DFT results

Crystal  Space group  System  Theory  Result
Bi$_{2}$O$_{12}$Tm$_{4}$U  P$\bar{1}$  temperature: 300  Boltzmann equation in PET-OMat, on a structure that the potential relaxed and DFT didn't  proportion of lattice thermal conductivity due to interband phonon tunnelling at room temperature (Boltzmann transport, machine-learned interatomic potential) 20 %; fractional four-phonon scattering rate Γ$_{4}$/Γ$_{tot}$ of heat-carrying phonons at room temperature from the Boltzmann transport equation (BTE) using an ML interatomic potential 6 %; Λ$_{50}$ at room temperature (phonon BTE, MLIP) 19.4 nm
As$_{2}$Be$_{2}$Sr  P$\bar{3}$m1  temperature: 300, grain: 50  Boltzmann equation in PET-MAD, on a structure that the potential relaxed and DFT didn't  proportion of lattice thermal conductivity due to interband phonon tunnelling at room temperature (Boltzmann transport, machine-learned interatomic potential) 1 %; fractional four-phonon scattering rate Γ$_{4}$/Γ$_{tot}$ of heat-carrying phonons at room temperature from the Boltzmann transport equation (BTE) using an ML interatomic potential 14 %; Λ$_{50}$ at room temperature (phonon BTE, MLIP) 42.3 nm; mean phonon thermal conductivity κ$_{ph}$ at room temperature and 50 nm grain size from the Boltzmann transport equation with a machine-learned interatomic potential 9.44 W/mK
LiSbSr  Pnma  temperature: 300  Boltzmann equation in PET-MAD, on a structure that the potential relaxed and DFT didn't  proportion of lattice thermal conductivity due to interband phonon tunnelling at room temperature (Boltzmann transport, machine-learned interatomic potential) 3 %; fractional four-phonon scattering rate Γ$_{4}$/Γ$_{tot}$ of heat-carrying phonons at room temperature from the Boltzmann transport equation (BTE) using an ML interatomic potential 19 %; Λ$_{50}$ at room temperature (phonon BTE, MLIP) 25.4 nm
AgGaS$_{2}$ (silver gallium sulfide)  C222  temperature: 300  Boltzmann equation in PET-MAD, on a structure that the potential relaxed and DFT didn't  proportion of lattice thermal conductivity due to interband phonon tunnelling at room temperature (Boltzmann transport, machine-learned interatomic potential) 21 %; fractional four-phonon scattering rate Γ$_{4}$/Γ$_{tot}$ of heat-carrying phonons at room temperature from the Boltzmann transport equation (BTE) using an ML interatomic potential 24 %; Λ$_{50}$ at room temperature (phonon BTE, MLIP) 6.9 nm
RuTe2  Pa-3  temperature: 300  Boltzmann equation in PET-MAD, on a structure that the potential relaxed and DFT didn't  proportion of lattice thermal conductivity due to interband phonon tunnelling at room temperature (Boltzmann transport, machine-learned interatomic potential) 2 %; fractional four-phonon scattering rate Γ$_{4}$/Γ$_{tot}$ of heat-carrying phonons at room temperature from the Boltzmann transport equation (BTE) using an ML interatomic potential 7 %; Λ$_{50}$ at room temperature (phonon BTE, MLIP) 51.4 nm
half-Heusler RuTeZr  -  temperature: 300  Boltzmann equation in PET-OMat, on a structure that the potential relaxed and DFT didn't  proportion of lattice thermal conductivity due to interband phonon tunnelling at room temperature (Boltzmann transport, machine-learned interatomic potential) 0.0 %; fractional four-phonon scattering rate Γ$_{4}$/Γ$_{tot}$ of heat-carrying phonons at room temperature from the Boltzmann transport equation (BTE) using an ML interatomic potential 5 %; Λ$_{50}$ at room temperature (phonon BTE, MLIP) 48.3 nm
AuBeS$_{3}$Sc  P$\bar{3}$m1  temperature: 300  Boltzmann equation in PET-OMAD, on a structure that the potential relaxed and DFT didn't  proportion of lattice thermal conductivity due to interband phonon tunnelling at room temperature (Boltzmann transport, machine-learned interatomic potential) 4 %; fractional four-phonon scattering rate Γ$_{4}$/Γ$_{tot}$ of heat-carrying phonons at room temperature from the Boltzmann transport equation (BTE) using an ML interatomic potential 8 %; Λ$_{50}$ at room temperature (phonon BTE, MLIP) 14.3 nm
YBO$_{3}$ (yttrium borate)  R$\bar{3}$c  temperature: 300, grain: 20  Boltzmann equation in PET-MAD, on a structure that the potential relaxed and DFT didn't  proportion of lattice thermal conductivity due to interband phonon tunnelling at room temperature (Boltzmann transport, machine-learned interatomic potential) 6 %; fractional four-phonon scattering rate Γ$_{4}$/Γ$_{tot}$ of heat-carrying phonons at room temperature from the Boltzmann transport equation (BTE) using an ML interatomic potential 8 %; Λ$_{50}$ at room temperature (phonon BTE, MLIP) 14.9 nm; mean phonon thermal conductivity κ$_{ph}$ at room temperature and 20 nm grain size from the Boltzmann transport equation with a machine-learned interatomic potential 3.74 W/mK
BaGa2Se4  Cccm  temperature: 300  Boltzmann equation in PET-MAD, on a structure that the potential relaxed and DFT didn't  proportion of lattice thermal conductivity due to interband phonon tunnelling at room temperature (Boltzmann transport, machine-learned interatomic potential) 4 %; fractional four-phonon scattering rate Γ$_{4}$/Γ$_{tot}$ of heat-carrying phonons at room temperature from the Boltzmann transport equation (BTE) using an ML interatomic potential 9 %; Λ$_{50}$ at room temperature (phonon BTE, MLIP) 22.5 nm
ZnIn2SnN4  I-42m  temperature: 300  Boltzmann equation in PET-MAD, on a structure that the potential relaxed and DFT didn't  proportion of lattice thermal conductivity due to interband phonon tunnelling at room temperature (Boltzmann transport, machine-learned interatomic potential) 0.0 %; fractional four-phonon scattering rate Γ$_{4}$/Γ$_{tot}$ of heat-carrying phonons at room temperature from the Boltzmann transport equation (BTE) using an ML interatomic potential 7 %; Λ$_{50}$ at room temperature (phonon BTE, MLIP) 205.1 nm; κ$_{ph}$(300 K) along a from Boltzmann transport with a machine-learned force field 48.77 W/mK; lattice thermal conductivity κ$_{b}$ at room temperature from BTE calculations with an ML potential 48.77 W/mK; phonon thermal conductivity along the c axis at room temperature from the BTE with an ML potential 51.31 W/mK
BaCa$_{3}$S$_{4}$  P4/mmm  temperature: 300  Boltzmann equation in PET-MAD, on a structure that the potential relaxed and DFT didn't  proportion of lattice thermal conductivity due to interband phonon tunnelling at room temperature (Boltzmann transport, machine-learned interatomic potential) 5 %; fractional four-phonon scattering rate Γ$_{4}$/Γ$_{tot}$ of heat-carrying phonons at room temperature from the Boltzmann transport equation (BTE) using an ML interatomic potential 12 %; Λ$_{50}$ at room temperature (phonon BTE, MLIP) 24.3 nm
CaHgO$_{6}$Sn$_{2}$  Pmn2$_{1}$  temperature: 300  Boltzmann equation in PET-MAD, on a structure that the potential relaxed and DFT didn't  proportion of lattice thermal conductivity due to interband phonon tunnelling at room temperature (Boltzmann transport, machine-learned interatomic potential) 20 %; fractional four-phonon scattering rate Γ$_{4}$/Γ$_{tot}$ of heat-carrying phonons at room temperature from the Boltzmann transport equation (BTE) using an ML interatomic potential 10 %; Λ$_{50}$ at room temperature (phonon BTE, MLIP) 15.8 nm
As$_{2}$K$_{3}$Na$_{3}$  P2$_{1}$/m  temperature: 300  Boltzmann equation in PET-MAD, on a structure that the potential relaxed and DFT didn't  proportion of lattice thermal conductivity due to interband phonon tunnelling at room temperature (Boltzmann transport, machine-learned interatomic potential) 42 %; fractional four-phonon scattering rate Γ$_{4}$/Γ$_{tot}$ of heat-carrying phonons at room temperature from the Boltzmann transport equation (BTE) using an ML interatomic potential 13 %; Λ$_{50}$ at room temperature (phonon BTE, MLIP) 6.0 nm
Bi$_{3}$Ca$_{3}$La  R3c  temperature: 300  Boltzmann equation in PET-MAD, on a structure that the potential relaxed and DFT didn't  proportion of lattice thermal conductivity due to interband phonon tunnelling at room temperature (Boltzmann transport, machine-learned interatomic potential) 9 %; fractional four-phonon scattering rate Γ$_{4}$/Γ$_{tot}$ of heat-carrying phonons at room temperature from the Boltzmann transport equation (BTE) using an ML interatomic potential 7 %; Λ$_{50}$ at room temperature (phonon BTE, MLIP) 27.3 nm
CuGaGe$_{2}$P$_{4}$  I$\bar{4}$  temperature: 300  Boltzmann equation in PET-MAD, on a structure that the potential relaxed and DFT didn't  proportion of lattice thermal conductivity due to interband phonon tunnelling at room temperature (Boltzmann transport, machine-learned interatomic potential) 0.0 %; fractional four-phonon scattering rate Γ$_{4}$/Γ$_{tot}$ of heat-carrying phonons at room temperature from the Boltzmann transport equation (BTE) using an ML interatomic potential 12 %; Λ$_{50}$ at room temperature (phonon BTE, MLIP) 335.8 nm
BaSc2S4  P2/m  temperature: 300  Boltzmann equation in PET-MAD, on a structure that the potential relaxed and DFT didn't  proportion of lattice thermal conductivity due to interband phonon tunnelling at room temperature (Boltzmann transport, machine-learned interatomic potential) 4 %; fractional four-phonon scattering rate Γ$_{4}$/Γ$_{tot}$ of heat-carrying phonons at room temperature from the Boltzmann transport equation (BTE) using an ML interatomic potential 5 %; Λ$_{50}$ at room temperature (phonon BTE, MLIP) 14.7 nm